Computed values

When Sc4Pt3Au (space group R-3m) is calculated with r2SCAN, the avg. Bader vol. (Sc) is 10.3 Å³, the avg. Bader vol. (Pt) is 26.1 Å³ and the avg. Bader vol. (Au) is 25.5 Å³. When Na5IO4Cl2 (space group Amm2) is calculated with r2SCAN, the avg. Bader vol. (Na) is 9.3 Å³, the avg. Bader vol. (I) is 22.4 Å³, the avg. Bader vol. (Cl) is 37.7 Å³ and the avg. Bader vol. (O) is 19.5 Å³. When TiFe4P2 (space group P4_2/mnm) is calculated with r2SCAN, the avg. Bader vol. (Ti) is 10.4 Å³, the avg. Bader vol. (Fe) is 10.8 Å³ and the avg. Bader vol. (P) is 16.2 Å³. When Bi2NiO6 (space group Pnnm) is calculated with r2SCAN+U, the avg. Bader vol. (Bi) is 13.3 Å³, the avg. Bader vol. (Ni) is 8.5 Å³ and the avg. Bader vol. (O) is 13.9 Å³. We ran r2SCAN+rVV10 on C11H8Cl2N2OS (space group P-1) and found that its avg. Bader vol. (C) is 9.3 Å³, its avg. Bader vol. (H) is 5.8 Å³, its avg. Bader vol. (O) is 16.9 Å³, its avg. Bader vol. (N) is 14.7 Å³, its avg. Bader vol. (S) is 22.6 Å³ and its avg. Bader vol. (Cl) is 29.5 Å³. We ran r2SCAN on Fe6CoIr (space group P4/mmm) and found that its avg. Bader vol. (Fe) is 11.0 Å³, its avg. Bader vol. (Co) is 12.2 Å³ and its avg. Bader vol. (Ir) is 18.6 Å³. When Rb6AlAs3 (space group P2_1/m) is calculated with r2SCAN+rVV10, the avg. Bader vol. (Rb) is 29.3 Å³, the avg. Bader vol. (Al) is 12.3 Å³ and the avg. Bader vol. (As) is 50.0 Å³. We ran r2SCAN on MgGa6Sn (space group P4/mmm) and found that its avg. Bader vol. (Mg) is 6.3 Å³, its avg. Bader vol. (Ga) is 20.7 Å³ and its avg. Bader vol. (Sn) is 23.4 Å³. When AgNi(SO4)2 (space group P-1) is calculated with r2SCAN+U, the avg. Bader vol. (Ag) is 19.5 Å³, the avg. Bader vol. (Ni) is 8.8 Å³, the avg. Bader vol. (S) is 3.5 Å³ and the avg. Bader vol. (O) is 14.3 Å³. We ran r2SCAN on CaScRh2 (space group P4/mmm) and found that its avg. Bader vol. (Ca) is 12.7 Å³, its avg. Bader vol. (Sc) is 10.1 Å³ and its avg. Bader vol. (Rh) is 24.7 Å³. When MnAu4Al (space group C2/m) is calculated with r2SCAN, the avg. Bader vol. (Mn) is 10.9 Å³, the avg. Bader vol. (Au) is 20.5 Å³ and the avg. Bader vol. (Al) is 6.5 Å³. We ran r2SCAN+rVV10 on C21H30AuF6Sb (space group R3) and found that its avg. Bader vol. (Au) is 19.9 Å³, its avg. Bader vol. (C) is 8.5 Å³, its avg. Bader vol. (Sb) is 8.2 Å³, its avg. Bader vol. (H) is 6.5 Å³ and its avg. Bader vol. (F) is 16.3 Å³. When LaRh3Si7 (space group R-3c) is calculated with r2SCAN, the avg. Bader vol. (La) is 18.4 Å³, the avg. Bader vol. (Rh) is 18.3 Å³ and the avg. Bader vol. (Si) is 14.1 Å³. When C11H18BNO5 (space group P2_1) is calculated with r2SCAN+rVV10, the avg. Bader vol. (C) is 9.7 Å³, the avg. Bader vol. (H) is 5.1 Å³, the avg. Bader vol. (B) is 2.1 Å³, the avg. Bader vol. (O) is 17.9 Å³ and the avg. Bader vol. (N) is 9.9 Å³. When MnNi4Zn3 (space group R-3m) is calculated with r2SCAN, the avg. Bader vol. (Mn) is 10.7 Å³, the avg. Bader vol. (Ni) is 12.4 Å³ and the avg. Bader vol. (Zn) is 11.3 Å³. We ran r2SCAN on CaRh6Sn6 (space group Immm) and found that its avg. Bader vol. (Ca) is 13.2 Å³, its avg. Bader vol. (Rh) is 18.3 Å³ and its avg. Bader vol. (Sn) is 19.3 Å³. When Zr3FeZn2 (space group P4/mmm) is calculated with r2SCAN, the avg. Bader vol. (Zr) is 16.0 Å³, the avg. Bader vol. (Fe) is 19.1 Å³ and the avg. Bader vol. (Zn) is 19.9 Å³. When Y8Ga3Te4S (space group R-3m) is calculated with r2SCAN+rVV10, the avg. Bader vol. (Y) is 17.0 Å³, the avg. Bader vol. (Ga) is 35.1 Å³, the avg. Bader vol. (Te) is 39.6 Å³ and the avg. Bader vol. (S) is 30.0 Å³. When Mn4Ir7Ge6 (space group Im-3m) is calculated with r2SCAN, the avg. Bader vol. (Mn) is 11.1 Å³, the avg. Bader vol. (Ir) is 18.7 Å³ and the avg. Bader vol. (Ge) is 14.0 Å³. We ran r2SCAN+rVV10 on C6H6CuN8O4 (space group P2_1/c) and found that its avg. Bader vol. (Cu) is 11.4 Å³, its avg. Bader vol. (C) is 7.3 Å³, its avg. Bader vol. (O) is 15.7 Å³, its avg. Bader vol. (N) is 11.9 Å³ and its avg. Bader vol. (H) is 5.4 Å³. We ran r2SCAN on AuGaCr4S8 (space group F-43m) and found that its avg. Bader vol. (Au) is 23.5 Å³, its avg. Bader vol. (Ga) is 13.1 Å³, its avg. Bader vol. (Cr) is 9.7 Å³ and its avg. Bader vol. (S) is 22.5 Å³. When TaMnFeGa (space group F-43m) is calculated with r2SCAN, the avg. Bader vol. (Ta) is 15.9 Å³, the avg. Bader vol. (Mn) is 12.7 Å³, the avg. Bader vol. (Fe) is 13.3 Å³ and the avg. Bader vol. (Ga) is 14.9 Å³. We ran r2SCAN on Li5ReO5 (space group C2/m) and found that its avg. Bader vol. (Li) is 3.1 Å³, its avg. Bader vol. (Re) is 10.2 Å³ and its avg. Bader vol. (O) is 15.4 Å³. When La2MgIr2 (space group Immm) is calculated with r2SCAN, the avg. Bader vol. (La) is 22.4 Å³, the avg. Bader vol. (Mg) is 7.6 Å³ and the avg. Bader vol. (Ir) is 31.4 Å³.